Simulation summary

| Formula | Method | Remark | Formation energy relative to CH4(g) and H2(g) [eV] |
|---|---|---|---|
| CCCHCHCCC/Ru(0001) | rev-vdW-DF2 | this method missed its lab check | 8.11 |